DFT results

HSE06 hybrid DFT predicts that neutral P_i in Ga3BP4 (space group Amm2, No. 38) (32-atom cell) (remark: doubtful: the moment doesn't fit the electron count, so bands are partly filled on this k-mesh) has a calculated gap between filled and empty levels of 0.000 eV, a net spin moment of the cell of 0.750 μB and a largest spin moment on one atom of 0.115 μB.
HSE12s predicts that neutral Cu_i in H4CoO2Br2 (space group C2/m, No. 12) (27-atom cell) has a calculated gap between filled and empty levels of 2.252 eV, a net spin moment of the cell of 8 μB and a largest spin moment on one atom of 2.694 μB.